DFT results

At the r²SCAN level, S6 Sb8 Se1 Te5 [Pm, monoclinic] shows a hole effective mass (harmonic mean over directions) of 0.616 m_0. At the r2SCAN+rVV10 level, a two-dimensional structure of 2H-molybdenum ditelluride (2 layers) (remark: doubtful: two programs disagree under rev-vdW-DF2) shows a hole effective mass (harmonic mean over directions) of 0.622 m_0. According to LDA, Cd1 S1 Se3 Te2 Zn5 [Cm, monoclinic] has a hole effective mass (harmonic mean over directions) of 0.221 m_0 and a mixing energy relative to CdZn5S3Se3 and CdZn5Te3Se3 in the Cm structure of 6.184 meV/atom. At the PBEsol level, Cd1 Hg2 S4 Zn1 [Amm2, orthorhombic] (remark: doubtful: the gap is so narrow that the bands may be inverted) shows a hole effective mass (harmonic mean over directions) of 0.109 m_0. According to LDA, ScAlO3 (scandium aluminate) [R3c, rhombohedral] has a hole effective mass (harmonic mean over directions) of 1.081 m_0. According to PBE, Ag3 Li4 Na1 S4 [P-43m, cubic] has a hole effective mass (harmonic mean over directions) of 0.476 m_0, a shear modulus (VRH average) of 17.22 GPa, a polycrystalline Young's modulus (Hill) of 46.04 GPa, a Γ-point frequency of the computational cell's topmost phonon branch of 319.5 cm-1, a mixing energy relative to NaLiS and AgLiS in the F-43m structure of 2.042 meV/atom and a ν_VRH of 0.337. At the PBEsol level, Al1 Ga1 In2 N6 Sc2 [Pm, monoclinic] shows a hole effective mass (harmonic mean over directions) of 0.647 m_0. According to LDA, Ga1 In1 O18 P6 [P1, triclinic] (remark: doubtful) has a hole effective mass (harmonic mean over directions) of 3.194 m_0.